DFT results

Crystal; Space group; Theory; Calculated E_gap [eV]
C₁₁H₁₉NO; P2₁, monoclinic; HSE; 5.49
CaGeI₄; C2/m, monoclinic; r2SCAN+rVV10; 2.59
Cs₂ReBr₆; Fm3̄m, cubic; HSE; 2.71
Na₂AgCaF₆; P1, triclinic; HSE; 2.87
ZnAl₂Br₈; C2/m, monoclinic; r2SCAN+rVV10; 3.86
La₂PdGa₇; P4mm, tetragonal; r²SCAN; 0.00
K2Pa2Te5; Cmce; HSE; 0.51
Cs₂AgCrCl₆; P3̄m1, trigonal; HSE; 3.10